{"compound": "Zn3BeS4", "space_group": "I-42m", "system": "temperature: 300", "method": "r2SCAN", "c-axis κ_lat at 300 K from first-principles Boltzmann transport (r²SCAN) [W/m·K]": 19.68}